## gas-phase abstraction Sc(Me-amd)Cp2 + OH → Sc(CH3NC(CH3)NCH2)Cp2 + H2O, Me-amd: N,N'-dimethylacetamidinate
ωB97X-D3(BJ) results
C-H distance (reacting bond in the first reactant): 1.11 Å
C-H Mayer bond order (reacting bond in the first reactant): 0.94
Hirshfeld charge on the Sc in the first reactant: 0.42 e
Hirshfeld charge on the C at the reaction site in the first reactant: -0.06 e